{"compound": "Sm/InAlP₂(110) contact", "method": "r²SCAN with HSE06 band edges", "remark": "this method failed a lab check: a barrier's change between two contacts on one III–V crystal; this method failed a lab check: a barrier's change between two nitrides or other such compounds on Si or Ge; 4f levels left out", "n-type barrier height [eV]": 0.825, "p-type barrier height [eV]": 1.41}
{"compound": "SiGe (Ge fraction 0.28125)/Ge interface, coherently strained to (001)-oriented Ge", "method": "HSE06 + spin-orbit coupling", "barrier height for electrons going from Si₀.₇₁₈₇₅Ge₀.₂₈₁₂₅ to Ge [eV]": 0.546, "barrier height for holes going from Si₀.₇₁₈₇₅Ge₀.₂₈₁₂₅ to Ge [eV]": -0.386, "calculated Eg(Si₀.₇₁₈₇₅Ge₀.₂₈₁₂₅) [eV]": 0.556, "calculated Eg(Ge) [eV]": 0.716}
{"compound": "YRh₂(100)/hexagonal GaN(112̄0) interface", "method": "r²SCAN+rVV10 with HSE06 band edges", "remark": "this method failed a lab check: a barrier's change between two metals on one substrate", "n-type barrier height [eV]": 1.31, "p-type barrier height [eV]": 1.89}
{"compound": "GaAs(100) covered by CaMg₂Bi₂(0001), coincidence cell 4", "method": "r²SCAN+rVV10", "work of separation per unit area [J m-2]": 1.03, "minimum distance across the interface d_min [Å]": 2.54, "interface dipole potential [eV]": -1.10}